First-principles data

| Crystal | Symmetry | Case | Method | Remark | Result | experiment |
|---|---|---|---|---|---|---|
| orthorhombic intermetallic Li3Ag3Sn2 | Pmm2 | - | GGA-PBE | - | bulk modulus 52 GPa | - |
| orthorhombic intermetallic TaW | Cmmm | biaxially strained by +2.4% in the (001) plane | rev-vdW-DF2 | without LO-TO splitting | highest zone-center phonon 187 cm-1 | - |
| tetragonal Ti3NbN4 (titanium niobium nitride) | P4/mmm | - | r²SCAN | - | volume 10.0 Å³/atom | - |
| monoclinic intermetallic PdAg3Sn4 | P2/m | - | PET-OMAD-S (machine-learned potential) | without LO-TO splitting | highest zone-center phonon 204 cm-1 | - |
| sudburyite (PdSb) | P6_3/mmc | - | LDA (VWN) | - | density of states within about 0.2 eV of the Fermi level 0.475 states/eV per atom; mean Fermi velocity 7.593 10⁵ m/s | - |
| CdZnTe2 | Pmm2 | - | GGA-PBE | - | electron effective mass 0.06 m_e | - |
| 2H-AlP | - | at 3 GPa | r²SCAN | - | theoretical smallest direct gap 3.001 eV | AlP (F-43m) at ambient pressure: smallest direct gap = 3.55 eV (300 K) |
| rhombohedral NaSr3BiO6 (sodium strontium bismuth oxide) | R-3c | [1-100] axis strained uniaxially by +1.2% | GGA-PBE | - | volume 15.9 Å³/atom | - |
| PtAu | P4/mmm | +1% biaxial strain in the (110) plane | revPBE | - | density of states within about 0.2 eV of the Fermi level 0.803 states/eV per atom; mean Fermi velocity 4.860 10⁵ m/s; energy relative to the unstrained cell 0.772 meV/atom; mean in-plane stress, positive in tension 0.860 GPa | - |
| cubic MgTaO3 (magnesium tantalum oxide) | Pm-3m | - | GGA-PBEsol | without LO-TO splitting | highest zone-center phonon 654 cm-1 | - |
| orthorhombic MnNiF4 (manganese nickel fluoride) | Cmmm | - | RPBE | doubtful | electron effective mass 2.52 m_e | - |
| orthorhombic intermetallic ZnAl | Cmmm | - | rev-vdW-DF2 | - | density of states within about 0.2 eV of the Fermi level 0.365 states/eV per atom; mean Fermi velocity 13.53 10⁵ m/s | - |